{"formula": "TeZn", "case": "antimony replacing tellurium (SbTe), charge -1, defect conc. 1E20 cm-3, w/o free-carrier scattering", "xc": "r2SCAN + T-matrix and Boltzmann transport", "remark": "this method missed its lab check on dopants that give free carriers; the defect's scattering is probably a little low; the change in the bonds probably reaches beyond the atoms calculated", "mean phonon-defect scattering rate from the force-constant change alone (0.5 THz) [ns⁻¹]": 0.0048, "mean phonon-defect scattering rate from the force-constant change alone (1 THz) [ns⁻¹]": 0.27, "mean phonon-defect scattering rate from the force-constant change alone (1.5 THz) [ns⁻¹]": 8.5, "mean phonon-defect scattering rate from the force-constant change alone (2 THz) [ns⁻¹]": 6.5}
{"formula": "ZnInGaO4", "sg": "R3m", "case": "Hf on Ga's site, ordered model, charge +1, no free-carrier scattering, 1e20 defects/cm³", "xc": "PBEsol (partly with r2SCAN force constants) + T-matrix and Boltzmann transport", "remark": "the same calculation in r2SCAN missed its lab check on dopants that give free carriers; the defect's scattering is probably a little low; the real, disordered material conducts heat much less well", "mean phonon-defect scattering rate from the force-constant change alone (3 THz) [ns⁻¹]": 31}
{"formula": "monoclinic HfO2", "sg": "P21/c", "case": "copper interstitial (Cu_{i}), charge +1, defect conc. 1E20 cm-3, w/o free-carrier scattering", "xc": "PBEsol (partly with r2SCAN force constants) + T-matrix and Boltzmann transport", "remark": "the same calculation in r2SCAN missed its lab check on dopants that give free carriers; the defect's scattering is probably a little low; the host's anharmonic force constants fit less well than usual", "mean phonon-defect scattering rate from the force-constant change alone (1.5 THz) [ns⁻¹]": 1.3, "mean phonon-defect scattering rate from the force-constant change alone (2 THz) [ns⁻¹]": 6.5, "mean phonon-defect scattering rate from the force-constant change alone (3 THz) [ns⁻¹]": 37, "mean phonon-defect scattering rate from the force-constant change alone (4 THz) [ns⁻¹]": 36, "mean phonon-defect scattering rate from the force-constant change alone (6 THz) [ns⁻¹]": 66, "mean phonon-defect scattering rate from the force-constant change alone (8 THz) [ns⁻¹]": 63}
{"formula": "4H-SiC", "sg": "P63mc", "case": "interstitial As, 4H polytype, neutral, 1 unpaired electron, 1e20 defects/cm³", "xc": "HSE06 (partly with r2SCAN force constants) + T-matrix and Boltzmann transport", "remark": "the same calculation in r2SCAN missed its lab check; leaves out scattering by the defect's spin or reorientation; from a small supercell, whose images affect the defect strongly", "mean phonon-defect scattering rate from the force-constant change alone (2 THz) [ns⁻¹]": 0.54, "mean phonon-defect scattering rate from the force-constant change alone (3 THz) [ns⁻¹]": 3.0, "mean phonon-defect scattering rate from the force-constant change alone (4 THz) [ns⁻¹]": 12, "mean phonon-defect scattering rate from the force-constant change alone (6 THz) [ns⁻¹]": 150, "mean phonon-defect scattering rate from the force-constant change alone (8 THz) [ns⁻¹]": 180, "mean phonon-defect scattering rate from the force-constant change alone (12 THz) [ns⁻¹]": 110}
{"formula": "AlSb", "case": "phosphorus replacing aluminum (PAl), 1 × 10²⁰ cm⁻³ defects in the +1 charge state, 1 unpaired electron each, excluding scattering by free carriers", "xc": "PBEsol (partly with r2SCAN force constants) + T-matrix and Boltzmann transport", "remark": "the same calculation in r2SCAN missed its lab check on dopants that give free carriers; the defect's scattering is probably a little low; leaves out scattering by the defect's spin or reorientation; from a small supercell, whose images affect the defect strongly", "mean phonon-defect scattering rate from the force-constant change alone (0.5 THz) [ns⁻¹]": 0.16, "mean phonon-defect scattering rate from the force-constant change alone (1 THz) [ns⁻¹]": 3.9, "mean phonon-defect scattering rate from the force-constant change alone (1.5 THz) [ns⁻¹]": 63, "mean phonon-defect scattering rate from the force-constant change alone (2 THz) [ns⁻¹]": 34, "mean phonon-defect scattering rate from the force-constant change alone (3 THz) [ns⁻¹]": 12}
{"formula": "AlN", "case": "gold replacing aluminum (AuAl), 1×10^20 uncharged defects per cm³, each with 2 unpaired electrons", "xc": "PBEsol (partly with r2SCAN force constants) + T-matrix and Boltzmann transport", "remark": "the same calculation in r2SCAN missed its lab check; leaves out scattering by the defect's spin or reorientation; rough, as its electronic state depends on the k-points; sensitive to a small gap between the defect's levels", "mean phonon-defect scattering rate from the force-constant change alone (2 THz) [ns⁻¹]": 17, "mean phonon-defect scattering rate from the force-constant change alone (3 THz) [ns⁻¹]": 290, "mean phonon-defect scattering rate from the force-constant change alone (4 THz) [ns⁻¹]": 210, "mean phonon-defect scattering rate from the force-constant change alone (6 THz) [ns⁻¹]": 150, "mean phonon-defect scattering rate from the force-constant change alone (8 THz) [ns⁻¹]": 120, "mean phonon-defect scattering rate from the force-constant change alone (12 THz) [ns⁻¹]": 100}
{"formula": "corundum-type Ga2O3", "case": "fluorine interstitial (F_{i}), charge -1, defect conc. 1E20 cm-3, w/o free-carrier scattering", "xc": "PBEsol (partly with r2SCAN force constants) + T-matrix and Boltzmann transport", "remark": "the same calculation in r2SCAN missed its lab check on dopants that give free carriers; the defect's scattering is probably a little low", "mean phonon-defect scattering rate from the force-constant change alone (1.5 THz) [ns⁻¹]": 0.69, "mean phonon-defect scattering rate from the force-constant change alone (2 THz) [ns⁻¹]": 2.1, "mean phonon-defect scattering rate from the force-constant change alone (3 THz) [ns⁻¹]": 14, "mean phonon-defect scattering rate from the force-constant change alone (4 THz) [ns⁻¹]": 52, "mean phonon-defect scattering rate from the force-constant change alone (6 THz) [ns⁻¹]": 64, "mean phonon-defect scattering rate from the force-constant change alone (8 THz) [ns⁻¹]": 110}
{"formula": "rutile O2Sn", "case": "magnesium interstitial (Mg_{i}), charge +2, defect conc. 1E20 cm-3, w/o free-carrier scattering", "xc": "r2SCAN + T-matrix and Boltzmann transport", "remark": "this method missed its lab check on dopants that give free carriers; the defect's scattering is probably a little low", "mean phonon-defect scattering rate from the force-constant change alone (1.5 THz) [ns⁻¹]": 2.3, "mean phonon-defect scattering rate from the force-constant change alone (2 THz) [ns⁻¹]": 8.7, "mean phonon-defect scattering rate from the force-constant change alone (3 THz) [ns⁻¹]": 68, "mean phonon-defect scattering rate from the force-constant change alone (4 THz) [ns⁻¹]": 84, "mean phonon-defect scattering rate from the force-constant change alone (6 THz) [ns⁻¹]": 110, "mean phonon-defect scattering rate from the force-constant change alone (8 THz) [ns⁻¹]": 130}